Computed values

Crystal & Space group & Method & Magnitude of the Yb spin magnetic moment with spin-orbit coupling [μB] & Magnitude of the Pd spin magnetic moment with spin-orbit coupling [μB] & Total spin magnetization with SOC [μB per formula unit] \\
\hline
monoclinic ytterbium palladium tungsten oxide (Yb$_{2}$PdWO$_{6}$) & C2/m, monoclinic & r2SCAN+U & 0.40 & 0.66 & 1.76 \\